Simulation summary

AgAu<sub>3</sub>La<sub>2</sub>Si<sub>4</sub> (No. 21) | PET-OMat-S (machine-learned potential) | B<sub>0</sub>: 105 GPa